DFT results

| Crystal | Symmetry | Case | Theory | Remark | Specific surface energy [J/m^2] |
|---|---|---|---|---|---|
| AlB3P2As2(11-20) surface | R3m | thickness t = 8.5 Å | GGA-PBEsol | doubtful: it includes the strain energy of another functional's geometry | 1.1 |